Calculations on a single F atom inserted into amorphous TiSi (mean across supercells, equilibrium occupancy θ = 0.5 at the most stable site, ideal F2 gas) with r²SCAN (remark: not checked against measurements; a site's energy may be too low, if the glass itself settled; a most stable site has a host atom moved to another place, and a lower one may have been missed; a learned potential made the glass) yield a log₁₀ P (gas pressure P in bar) at 25 °C of -102.5, a log₁₀ P (gas pressure P in bar) at 100 °C of -80.1 and a log₁₀ P (gas pressure P in bar) at 400 °C of -40.6.
Calculations on a single F atom inserted into amorphous Ta4N5 (mean across supercells, equilibrium occupancy θ = 0.5 at the most stable site, ideal F2 gas) with r²SCAN (remark: not checked against measurements; a most stable site has a host atom moved to another place, and a lower one may have been missed; a learned potential made the glass) yield a log₁₀ P (gas pressure P in bar) at 25 °C of -141.3, a log₁₀ P (gas pressure P in bar) at 100 °C of -111.2 and a log₁₀ P (gas pressure P in bar) at 400 °C of -57.9.
Calculations on a single N atom inserted into amorphous WN (mean across supercells, equilibrium occupancy θ = 0.5 at the most stable site, ideal N2 gas) with RPBE on rescaled r2SCAN geometries (remark: not checked against measurements; a cell of the glass isn't fully settled; a learned potential made the glass) yield a log₁₀ P (gas pressure P in bar) at 25 °C of 6.6, a log₁₀ P (gas pressure P in bar) at 100 °C of 7.1 and a log₁₀ P (gas pressure P in bar) at 400 °C of 8.0.
With r²SCAN, we obtain for a single H atom inserted into amorphous TiN (mean across supercells, equilibrium occupancy θ = 0.5 at the most stable site, ideal H2 gas) (remark: not checked against measurements; a learned potential made the glass) a log₁₀ P (gas pressure P in bar) at 25 °C of -15.4, a log₁₀ P (gas pressure P in bar) at 100 °C of -10.9 and a log₁₀ P (gas pressure P in bar) at 400 °C of -2.8.